We ran r2SCAN+rVV10 on C6H15N3O7 (No. 15) and found that its electron effective mass is 39.00 mₑ. When TaIrAl2 (P4/mmm) is calculated with r2SCAN meta-GGA, the Al quadrupolar coupling magnitude is 4.39 MHz and the highest Al NQR frequency is 1.32 MHz.